DFT results

## a-InGaZnO4 (cooling rate 3 K/ps), In atom (with a share of the trapped electrons; neighbours O at 2.07, 2.14, 2.20, 2.28 and 2.43 Å; nearest metal In at 2.85 Å; 1.89 Å from the defect) at an O vacancy holding one H (charge -1; as H on metal; the missing O was bonded to 3 In; nearest metals In at 1.9 Å, In at 1.9 Å, In at 2.0 Å, Zn at 2.9 Å and Ga at 3.5 Å)
HSE06 ΔSCF on r²SCAN geometries results
remark: not checked against measurements; a learned potential made the glass; metals trap two of the electrons, and in HSE06 such forms are almost never as stable as charge +1; includes a lasting rearrangement of the glass; without the cell's charged background, about 0.2 eV higher per unit of positive charge
In 3d XPS binding energy shift vs. the mean over In atoms in the defect-free film: -0.55 eV